{"compound": "Ge2S3Se", "space_group": "P-3m1", "method": "HSE06+D3(BJ)", "mean electron effective mass [m_e]": 0.35}
{"compound": "Cs2Au2Se3S", "space_group": "Amm2, #38", "method": "DFT-PBEsol", "mean electron effective mass [m_e]": 0.55}
{"compound": "NaSrSCl", "space_group": "R3m", "method": "DFT (LDA)", "mean electron effective mass [m_e]": 0.34}
{"compound": "SrCaNBr", "space_group": "P-3m1, #164", "method": "SG4", "mean electron effective mass [m_e]": 0.74}
{"compound": "CsKS", "space_group": "P4/nmm, #129", "method": "DFT (LDA)", "mean electron effective mass [m_e]": 0.28}
{"compound": "Li2AgPSe4", "space_group": "I-42m, #121", "method": "DFT (r2SCAN)", "remark": "doubtful", "mean electron effective mass [m_e]": 0.51}
{"compound": "Pb2SnCl6", "space_group": "R-3m, #166", "method": "r2SCAN+rVV10", "mean electron effective mass [m_e]": 0.64}
{"compound": "K2SF6", "space_group": "Fm-3m, #225", "method": "HLE17", "mean electron effective mass [m_e]": 2.26}
{"compound": "InAl3TeSe3", "space_group": "Cm", "method": "HSE06+D3(BJ)", "remark": "doubtful", "mean electron effective mass [m_e]": 0.35}
{"compound": "Mg2Zn3SSe4", "space_group": "R3m, #160", "method": "DFT (r2SCAN)", "mean electron effective mass [m_e]": 0.16}
{"compound": "Pb4CdTe5", "space_group": "I4/mmm, #139", "method": "DFT-PBEsol", "remark": "doubtful: the gap is so narrow that the bands may be inverted", "mean electron effective mass [m_e]": 0.15}
{"compound": "CsRb2LuI6", "space_group": "R3, #146", "method": "rev-vdW-DF2", "mean electron effective mass [m_e]": 0.39}
{"compound": "RbLi2BiBr6", "space_group": "R-3", "method": "r2SCAN+D4", "mean electron effective mass [m_e]": 0.88}
{"compound": "Pb2Zn3S2Se3", "space_group": "R3m, #160", "method": "SOGGA", "mean electron effective mass [m_e]": 0.68}
{"compound": "PtHgS2", "space_group": "P3m1, #156", "method": "DFT-PBEsol", "mean electron effective mass [m_e]": 0.29}
{"compound": "Au3TaSSe3", "space_group": "R3m, #160", "method": "hybrid DFT (HSE06)", "mean electron effective mass [m_e]": 0.24}
{"compound": "BaSrAuAs", "space_group": "F-43m, #216", "method": "hybrid DFT (HSE06)", "mean electron effective mass [m_e]": 0.15}
{"compound": "ScInN2", "space_group": "P-3m1, #164", "method": "DFT (LDA)", "mean electron effective mass [m_e]": 0.37}
{"compound": "Na5CuO4", "space_group": "C2/m, #12", "method": "PBEsol+U+D3(BJ)", "mean electron effective mass [m_e]": 1.46}
{"compound": "CaMg2Sb2O8", "space_group": "P-3, #147", "method": "optPBE-vdW", "mean electron effective mass [m_e]": 0.47}
{"compound": "In3Al3Sb2As4", "space_group": "P3m1, #156", "method": "rMS-RPBEl", "remark": "doubtful: the gap is so narrow that the bands may be inverted", "mean electron effective mass [m_e]": 0.04}
{"compound": "Rb2TiCl2I4", "space_group": "C2/m, #12", "method": "DFT (r2SCAN)", "remark": "doubtful", "mean electron effective mass [m_e]": 2.01}
{"compound": "ScInPbI6", "space_group": "P312, #149", "method": "DFT-PBEsol", "mean electron effective mass [m_e]": 2.28}
{"compound": "ScLiSe2", "space_group": "P-3m1, #164", "method": "DFT-PBEsol", "mean electron effective mass [m_e]": 0.55}